1. anatase TiO2 with 3 Zr for Ti in 8 formula units, one quasi-random cell, stress-free, space group P2, the ideal anatase cell's axes a ≤ b: DFT-LDA (remark: not checked against measurements; includes local shifts around the defects) polar displacement parallel to a averaged over titanium sites 0.006 angstrom, polar displacement parallel to b averaged over titanium sites 0.006 angstrom, mean polar displacement Δ_Ti along c 0.000 angstrom, polarization estimated from nominal ionic charges 0.7 μC/cm2